| Compound | Space group | Case | Theory | Remark | Result |
|---|---|---|---|---|---|
| tetragonal PbTiO$_3$ | #99 | substitutional Si on the Ti site | DFT (r2SCAN) | - | Bader charge of the Si atom in charge state 0 3.28 e |
| water-solvated [Co(C$_6$H$_6$O$_7$)(H$_2$O)$_3$] complex | - | octahedral, quartet, ligand bound by 1 alcohol OH and 2 carboxyl O, protonated at carboxyl O and coordinated alcohol O; ligand, in any protonation state: citrate | B3LYP-D4/C-PCM with no outer waters | - | Co–O(carboxy) bond length, shortest 2.043 angstrom; longest Co–O(carboxyl) bond length 2.062 angstrom; bond length from Co to the ligand's alcohol OH 2.151 Å; d$_{min}$(Co–OH2) 2.133 angstrom; maximum Co–O(water) bond length 2.149 angstrom |
| cubic BN | #216 | Fe at an interstitial site, net charge +2 per defect, number density 1 x 10^20/cm^3, scattering by free charge carriers excluded | HSE06 (partly with r²SCAN force constants) + T-matrix and Boltzmann transport | the same calculation in r2SCAN missed its lab check on dopants that give free carriers; the defect's scattering is probably a little low; from a small supercell, whose images affect the defect strongly; rough, as a distortion around the defect is nearly unstable | LTC at 300 K with a 20 nm boundary MFP 49.9 W/m·K; LTC at 300 K with a 100 nm boundary MFP 101 W/m·K; LTC at 300 K with a 1000 nm boundary MFP 145 W/m·K |
| H$_2$O/Cu(100), clean surface | - | associative (non-dissociative) adsorption at 0.99 nm⁻² | r²SCAN+rVV10 | - | slab deformation energy 0.03 eV; deformation energy of the adsorbate 0.00 eV; adsorbate-surface interaction energy E$_{int}$ at the adsorbed geometry -0.53 eV; E$_{ads}$,nl (nonlocal dispersion part of the adsorption energy) -0.12 eV; ΔZPE of adsorption 0.06 eV; top harmonic vibrational wavenumber of the adsorbate 3783 1/cm |
| a single W adatom on one layer of pseudomorphic Ag on W(110) | - | - | transition-state theory on PBEsol with r²SCAN+rVV10's prefactor | not checked against measurements; the clean slab's structure differs between functionals; the added element's arrangement is assumed; the prefactor is assumed, and may be tenfold off | k$_{ex}$ per path, adatom ↔ surface atom (T = 25 °C) 0.83 s⁻¹; k$_{ex}$ per path, adatom ↔ surface atom (T = 100 °C) 250 s⁻¹; k$_{ex}$ per path, adatom ↔ surface atom (T = 250 °C) 160000 s⁻¹; k$_{ex}$ per path, adatom ↔ surface atom (T = 400 °C) 5.9e+06 s⁻¹ |
| Co on Te's site in free-standing monolayer 2H-MoTe2 | - | - | rev-vdW-DF2 | - | favored charge state with the Fermi energy at the gap centre 0.00 e |
| m-phase ZrO$_2$ (P21/c) with a tin content of 3.12% of all cations | - | unstressed, disorder represented by a single Zr$_{31}$SnO$_{64}$ quasirandom cell | r²SCAN+rVV10 | - | mean static dielectric constant at fixed strain 19.7; lowest principal low-frequency permittivity at constant strain, electronic plus ionic 16.0; intermediate principal value of the clamped static dielectric tensor 20.6; highest principal static relative permittivity at constant strain 22.3 |
| SiBrI/Mo$_3$Si(110) (Si-terminated) | - | - | rev-vdW-DF2 | this method missed its lab check; some starts fell apart, so it may be short-lived | E$_{form}$ using HBr, SiH$_4$, HI and H$_2$ gases as references -2.86 eV |
| H atom transfer from adsorbed HCHO to the Si-terminated NbSi$_2$(10$\bar{1}$2) surface, leaving HCO* | - | - | rev-vdW-DF2 | the surface itself rearranges | length of the breaking C-H bond in the transition state 1.67 angstrom; magnitude of the imaginary frequency at the transition state in the rigid-slab approximation 944 1/cm; q$_{Bader}$(ads) at the TS -1.43 e; zero-point vibrational energy correction to the forward reaction barrier -0.17 eV |
| clean a-InGaZnO$_4$ slab | - | C atom (in C2H6N; bonded to 3 H and N; one of 2 alike) of the adsorbed product of the step Ta(NMe2)5 → Ta(NMe2)4* + NMe2*, surface concentration Γ = 0.86 nm⁻² | HSE06 ΔSCF on r²SCAN+rVV10 geometries | not checked against measurements; one small patch, and a learned potential made the glass; the product may have lower forms | core-level C 1s binding-energy shift (relative to C bonded to 3 H and N in gaseous Ta(NMe2)5) 0.46 eV |
| free-standing ZrO$_2$ slab (parent phase: polar orthorhombic Pca21, orientation: (001), cation layers: 6) | - | polar axis along c, clean surfaces, labeled by the as-cut polarization | r²SCAN+rVV10 | not checked against measurements; the film left that phase as it relaxed, and what it became depends on the search | excess stress per surface in the direction of the 5.06 Å cell edge (positive values tensile) 0.94 N/m; surface excess stress per side of the slab, at right angles to the 5.06 Å cell axis (negative if compressive) 6.99 N/m; magnitude of the shear component of the excess stress per face along the 5.06 Å axis 3.45 N/m |
| cubic RuAl | #221 | (2 2 $\bar{1}$) facet, unreconstructed stepped surface with (110) terraces, edge termination favoured by PBEsol at midpoint chemical potentials, minimum coordination number 7 (on Al), Al-enriched by 0.5 atoms per period vs. bulk and terraces | RPBE on rescaled PBEsol geometries | not checked against measurements | surface energy (chemical potentials midway between the pure elements' limits) 2.06 J/m^2 |
| noncrystalline HfO$_2$ having OH at an areal density of 6.7 per nm², plus the surface species produced by Ru(dmbd)(CO)$_3$ → Ru(dmbd)(CO)$_2$* + CO | - | reaction Ru(dmbd)(CO)2* + H2 → Ru(dmbd)(CO)(H2)* + CO, cell footprint 1.19 nm², gas pressure set to 10 Pa | transition-state theory on r²SCAN+rVV10 | not checked against measurements; a higher saddle may lie on the way; one patch of a glass that a learned potential made; the ligand could probably leave far faster unaided; the precursor's own reaction is doubtful; the saddle covers only part of the step; with estimated vibrations | log₁₀ of the net reaction rate per surface site (s⁻¹) at 150 °C, side reactions ignored -11.8; log₁₀ of the net reaction rate per surface site (s⁻¹) at 250 °C, side reactions ignored -8.6; log₁₀ of the net reaction rate per surface site (s⁻¹) at 350 °C, side reactions ignored -6.3; log₁₀ of the net reaction rate per surface site (s⁻¹) at 450 °C, side reactions ignored -4.7 |
| pristine bixbyite In$_2$O$_3$(111) surface | - | reaction In* + 3 HCl(g) + PMe3(g) → In vacancy holding 3 H + InCl3(PMe3)(g) at a top In atom (originally bonded to 5 O), 1.78 nm² supercell | HSE06-D3(BJ)//r²SCAN+rVV10 | not checked against measurements; the last uptake includes an O atom's return to its site | overall reaction energy per atom removed -3.06 eV |
| the gas-phase dissociative electron attachment e⁻ + BS → B⁻ + S | - | - | CCSD(T)//ωB97X-D3(BJ) | not checked against measurements | 0 K thermochemical threshold energy 5.38 eV |
| Fe adatom on a free-standing 1T-HfSe$_2$ monolayer containing a single top-layer Se vacancy | - | at its adsorption site for approach from above | r²SCAN+rVV10 | this method missed its lab check | z − z$_{mid}$, with z$_{mid}$ the mid-plane of the sheet 1.79 angstrom |
| polar orthorhombic (Pca21) Hf0.5Zr0.5O2 with Lu on 3.12% of the cation sites and Ta on 3.12% of the cation sites | - | stress-free, one quasi-random Hf15Zr15LuTaO64 cell, uniform polarization reversal with the polar and spacer layers swapping roles | DFT (r2SCAN) | not checked against measurements; another path to the same state is lower | polarization reversal barrier 64.1 meV per formula unit |
| SiBr$_2$CH$_3$ adsorbate on the Si termination of HfSi(210) (axis convention b < c < a) | - | - | RPBE//rev-vdW-DF2 | the same calculation in rev-vdW-DF2 missed its lab check | E$_{form}$ using CH$_4$, SiH$_4$, HBr and H$_2$ gases as references -1.99 eV |
| Si(100)-(2×1), with one H on each dimer atom | - | reaction Si-H* + MoO2Cl2 → Si-Cl* + MoHO2Cl (ligand's swap with surface hydrogen), 1.18 nm² cell | RPBE//r²SCAN+rVV10 | not checked against measurements | barrier height referenced to the adsorbed state 1.11 eV; saddle-point energy relative to the separated reactants 1.53 eV; reverse activation energy from the adsorbed products 0.61 eV; overall reaction barrier, maximum energy rise from any state to a subsequent state, including product desorption 1.53 eV |
| gaseous Si(CH2Ph)Cl3 | - | name: (benzyl)trichlorosilane | ωB97M-V//ωB97X-D3(BJ) | - | change in cation energy upon geometry optimization from the neutral structure -0.26 eV |
| amorphous Si$_3$N$_4$ surface with 4.3 NH$_2$ nm⁻² and 4.3 NH nm⁻² | - | trichloro(propyl)silane adsorbed, surface cell area 1.16 nm² | HSE06-D3(BJ)//r²SCAN+rVV10 | not checked against measurements; one patch of a glass that a learned potential made; the slab has a lower form | E$_{ads}$ of the molecule (negative = bound) -0.84 eV |
| Rh(Me-amd)(CO) adsorbed on Rh(111) | - | Me-amd: N,N'-dimethylacetamidinate | RPBE//rev-vdW-DF2 | the same calculation in rev-vdW-DF2 missed its lab check | E$_{form}$ (ref. Rh(s), CH$_4$(g), NH$_3$(g), H$_2$O(g), H$_2$(g)) 7.11 eV |
| gaseous GeEtCl3 | - | name: trichloro(ethyl)germane | ωB97M-V//ωB97X-D3(BJ) | - | change in cation energy upon geometry optimization from the neutral structure -0.81 eV |
| gaseous SiHBr2⁻ | - | singlet, anion of: dibromosilyl radical | ωB97X-D3(BJ) | - | Hirshfeld atomic charge of Si -0.14 e; Hirshfeld atomic charge of H -0.14 e; Hirshfeld atomic charge of each Br -0.36 e |
| clean Ir(111) | - | surface Ir atom (bonded to 9 Ir, and to Cl of the adsorbate; level with the adsorbate-free surface's top heavy atom; one of 3 alike) beside reacted SiMe3Cl (split into C3H9Si (on Ir) and Cl (on Ir)), surface concentration Γ = 0.98 nm⁻² | r²SCAN+rVV10 | other products may be lower | min. Ir-Ir bond distance 2.63 angstrom; maximum Ir–Ir bond length 2.80 angstrom; bond length between surface Ir and adsorbate Cl 2.49 angstrom |
| gaseous TiCl3(OSiH3) | - | name: trichloro(siloxo)titanium | B2GP-PLYP-D3(BJ)//ωB97X-D3(BJ) | not checked against measurements; the ion is at best metastable | IE_ad 10.79 eV |
| amorphous In-Ga-Zn-O (In:Ga:Zn = 1:3:6) | - | Zn atom (bonded to 5 O; to 4 O without the defect; 3.95 Å from the defect) at an O vacancy holding one H (charge -1; as H on metal; the missing O was bonded to 1 In, 1 Ga and 1 Zn; nearest metals Ga at 2.1 Å, Zn at 2.3 Å, Zn at 3.1 Å, In at 3.4 Å and Zn at 3.5 Å) | LAK on r²SCAN geometries | such values missed their lab check; a learned potential made the glass; it may ionize in a larger cell; metals trap two of the electrons, and in HSE06 such forms are almost never as stable as charge +1 | zinc-67 quadrupolar coupling C_Q -20.1 MHz |
| 0°-aligned MoS$_2$ bilayer undergoing interlayer slip from AbA-BcB to AbA-CaC stacking | - | +1% in-plane biaxial strain, sites labeled bottom to top, uppercase for anions and lowercase for cations | r²SCAN+rVV10 | not checked against measurements | γ$_{DW}$ (shear, Frenkel-Kontorova) 0.902 eV/nm; tensile DW energy (FK model) 1.474 eV/nm; FK-model width of a tensile domain boundary 6.50 nm |
| Ti at the coincidence interface of Ru(0001) with O-terminated α-quartz SiO2(0001) | - | most stable interstitial site, one solute atom per 0.82 nm², matched at 13:4 surface cells, rotated by 13.9°, SiO2 strained by -0.9% and -0.9% | DFT (r2SCAN) | not checked against measurements; an idealized interface, with no sites tried inside the SiO2; an atom of the other material was displaced | E$_{seg}$ relative to a substitutional site in bulk Ru (negative if bound) -3.35 eV |
| the sublimation ZnCl2(s) → ZnCl2(g) | - | framework structure, space group Pna21, 4 formula units per primitive cell | r²SCAN-D4//rev-vdW-DF2 | the same calculation in rev-vdW-DF2 missed its lab check on differences between like compounds | static energy of sublimation ΔE$_{sub}$, phonons and molecular vibrations excluded 147.8 kJ mol⁻¹; molar enthalpy of sublimation at T = 298 K 144.4 kJ mol⁻¹; D4 dispersion contribution to the static sublimation energy 21.4 kJ mol⁻¹ |
| (In, H) co-doped anatase TiO$_2$ (2 In_Ti + 2 H_i in 8 f.u.) | - | most favorable arrangement found, P1 symmetry, no external stress | r²SCAN+rVV10 | not checked against measurements | shortest lattice parameter 3.781 angstrom; intermediate lattice parameter 3.799 angstrom; longest unit-cell edge 10.196 angstrom; V/f.u. 36.61 Å^3; maximum displacement from an ideal lattice site 0.98 angstrom |
| free pair of neutral krypton and xenon atoms | - | lowest state found, referenced to the free atoms | scalar-relativistic MP2 | the same calculation in r2SCAN missed its lab check on noble gases' repulsion below 80 eV | interaction potential at an internuclear distance of 0.35 Å 7734.5 eV; interaction potential at an internuclear distance of 0.4 Å 5338.8 eV; interaction potential at an internuclear distance of 0.7 Å 986.9 eV; interaction potential at an internuclear distance of 0.8 Å 604.0 eV; interaction potential at an internuclear distance of 0.9 Å 386.3 eV; interaction potential at an internuclear distance of 1 Å 259.3 eV |